DFT results

Q: What does r2SCAN+rVV10 give for the reaction Si-O + NH3 → Si-NH2 + H-O of one molecule with one Si-O bond in Al2SiO5 (amorphous) (at one 1.57 Å bond picked for a low transition state, with the attacked Si bonded to 4 O, and the leaving O to 1 Si and 1 Al at an angle of 147° to the bond) (remark: not checked against measurements; a learned potential made the glass; other bonds change too; the search is unsure in glasses with a metal)?
A: The relative energy ΔE of the reactant complex (free gas + empty glass = 0) is -0.84 eV.

Task: estimate the r2SCAN+rVV10 result for the reaction Si-N + H2O → Si-OH + H-N of one molecule with one Si-N bond in amorphous SiCN:H dielectric whose H atomic fraction is 39% (represented by Si36N22C28H54) (at one 1.72 Å bond picked as typical, with the attacked Si bonded to 4 N, and the leaving N to 3 Si at angles of 120° and 127° to the bond) (remark: not checked against measurements; the glass is a bond-switching model).
Answer: relative energy ΔE of the reactant complex (free gas + empty glass = 0) -0.39 eV

Q: What does rev-vdW-DF2 on r2SCAN+rVV10 geometries give for the reaction Si-O + HF → Si-F + H-O of one molecule with one Si-O bond in a-SiOC (9 at.% C, H-free, Si42C10O64 supercell) (at one 1.63 Å bond picked as typical, with the attacked Si bonded to 4 O, and the leaving O to 2 Si at an angle of 134° to the bond) (remark: not checked against measurements; the glass is a bond-switching model)?
A: The relative energy ΔE of the reactant complex (free gas + empty glass = 0) is -0.28 eV.

Q: What does rev-vdW-DF2 on r2SCAN+rVV10 geometries give for the reaction P-O + H2O → P-OH + H-O of one molecule with one P-O bond in BPSG (Si28B6P4O75 model, Si:B:P = 14:3:2) (at one 1.57 Å bond picked for a low transition state, with the attacked P bonded to 4 O, and the leaving O to 1 P and 1 Si at an angle of 128° to the bond) (remark: not checked against measurements; the glass is a bond-switching model)?
A: The relative energy ΔE of the reactant complex (free gas + empty glass = 0) is -0.40 eV.